DFT results

Within ωB97M-V//PBE0-D3(BJ), the gas-phase reaction Rh(allyl)(C2H4)2 + H2 → RhH(C2H4)2 + propene (remark: not checked against measurements; the saddle lies below the separated products; oxidative addition wasn't searched) is found to have a single-step enthalpy barrier at 298 K from separated reactants of 49.0 kJ mol⁻¹, a ΔG‡ (298 K, 1 bar), one step, relative to separated reactants of 87 kJ mol⁻¹, a ΔG‡ (500 K, 1 bar), one step, relative to separated reactants of 113 kJ mol⁻¹ and a ΔG‡ (700 K, 1 bar), one step, relative to separated reactants of 139 kJ mol⁻¹.
the oxidative addition reaction Pt(CH3)2(CO)2 + NH3 → PtH(CH3)2(NH2)(CO)2 in the gas phase was studied in ωB97M-V//ωB97X-D3(BJ) (remark: this method missed its lab check on activation energies), where its enthalpic barrier at 298 K from infinitely separated reactants along the singlet reaction path equals 277.6 kJ mol⁻¹.
the gas-phase reaction TiCp2Cl2 + H2O → TiCpCl2(OH) + CpH was studied in r2SCAN-D4//PBE0-D3(BJ) (remark: not checked against measurements; the barrier from the reactants' complex may be much higher), where its single-step enthalpy barrier at 298 K from separated reactants equals 68.4 kJ mol⁻¹.
the gas-phase reaction AlH(CH3)2 → Al(CH2)(CH3) + H2 was studied in ωB97M(2)//PBE0-D3(BJ) (remark: the same calculation in ωB97M-V missed its lab check on main-group barriers), where its Eyring activation enthalpy at 298 K (single step) equals 295.9 kJ mol⁻¹.
the gas-phase reaction IrCl(PF3)2 + H2 → IrH(PF3)2 + HCl was studied in r2SCAN-D4//PBE0-D3(BJ) (remark: not checked against measurements; the saddle lies below the separated products; oxidative addition wasn't searched), where its single-step enthalpy barrier at 298 K from separated reactants equals 46.2 kJ mol⁻¹.
Within PBE0-D3(BJ)//ωB97X-D3(BJ), the gas-phase reaction Hf(CH3)2Cp2 + SiH(NH2)3 → HfH(CH3)Cp2 + Si(CH3)(NH2)3 (second reactant: a molecular model of a hydride on nitride; surface modeled: silicon nitride) (remark: not checked against measurements) is found to have an enthalpic barrier at 298 K from infinitely separated reactants along the singlet reaction path of 63.4 kJ mol⁻¹.
the abstraction reaction SiH3Cl + H → SiH3 + HCl in the gas phase was studied in r2SCAN-D4//ωB97X-D3(BJ) (remark: the same calculation in ωB97M-V missed its lab check on activation energies; a lower saddle may exist), where its enthalpy barrier at 298 K with respect to the free reactants on the doublet potential energy surface equals 48.0 kJ mol⁻¹.
Within ωB97M(2)//PBE0-D3(BJ), the gas-phase reaction Te(NiPr2)2 → Te(NHiPr)(NiPr2) + propene (remark: not checked against measurements) is found to have a one-step enthalpy of the transition state relative to the reactants at 298 K of 265.0 kJ mol⁻¹.